In the lab, SiC (phase not stated) shows a bulk modulus of 220 GPa (approximate).
Task: estimate the EDIP (force field) result for 8H-SiC (P63mc) (started as P63mc).
Answer: bulk modulus 226 GPa

Q: What does SevenNet-l3i5+D3(BJ) (machine-learned potential) give for rhombohedral ScZnInO$_{4}$ (R3m)?
A: The bulk modulus is 145 GPa.

Task: estimate the DFT-PBEsol result for CsCl-type RuSi.
Answer: bulk modulus 279 GPa

Q: What does MACE-MPA-0 (machine-learned potential) give for MoAg (Cmmm)?
A: The bulk modulus is 183 GPa.

Q: What does DFT-r2SCAN give for HfZrN2 (P4/mmm)?
A: The bulk modulus is 276 GPa.

Q: What does MACE-MPA-0 (machine-learned potential) give for GaAlPSb (R3m)?
A: The bulk modulus is 59 GPa.

Q: What does DFT-PBEsol give for cubic LiIrGa$_{2}$ (Fm-3m)?
A: The bulk modulus is 142 GPa.

Q: What does MACE-MPA-0 (machine-learned potential) give for tetragonal NbTi$_{2}$MoN$_{4}$ (P4/mmm)?
A: The bulk modulus is 261 GPa.

Task: estimate the DFT (LDA) result for sudovikovite (PtSe$_{2}$).
Answer: bulk modulus 76 GPa

Task: estimate the SevenNet-0 (machine-learned potential) result for monoclinic PtNi$_{3}$Ge$_{2}$Si$_{2}$ (Pm).
Answer: bulk modulus 146 GPa

Task: estimate the DFT (LDA) result for trigonal GaAlP$_{2}$ (P3m1).
Answer: bulk modulus 89 GPa

Q: What does MACE-MPA-0 (machine-learned potential) give for tetragonal ScGe$_{2}$TaO$_{8}$ (I-4)?
A: The bulk modulus is 201 GPa.

Task: estimate the DFT-PBE result for wurtzite SiGe.
Answer: bulk modulus 74 GPa

Experimentally, CdTiO3 (phase not stated) has a bulk modulus of 214 GPa.
Q: What does SevenNet-0+D3(BJ) (machine-learned potential) give for CdTiO3 (R3c)?
A: The bulk modulus is 132 GPa.

Task: estimate the DFT-PBEsol result for trigonal Ba$_{3}$ZrSn$_{2}$O$_{9}$ (P-3m1).
Answer: bulk modulus 156 GPa

Task: estimate the PBE+D3(BJ) result for tetragonal Ge$_{9}$Si (I-4m2).
Answer: bulk modulus 63 GPa